formula & symmetry & functional & unit-cell edge length a [angstrom] & b lattice parameter [angstrom] & c-axis lattice parameter [angstrom] \\
\hline
monoclinic Al$_{2}$Ga$_{2}$N$_{3}$As & Pm, monoclinic & PBEsol & 5.450 & 3.333 & 5.832 \\